Calculated properties

* oxidative-addition channel of the gas-phase Ir(acac)(CO) + SiH2Cl2 reaction leading to Ir(SiH2Cl)(acac)Cl(CO), acac: acetylacetonate: ωB97X-D3(BJ) Hirshfeld charge at the Ir center of the product 0.21 e
* gas-phase oxidative addition Ir(acac)(cod) + HI → IrH(acac)(cod)I, acac: acetylacetonate, cod: 1,5-cyclooctadiene: ωB97X-D3(BJ) Hirshfeld charge at the Ir center of the product 0.27 e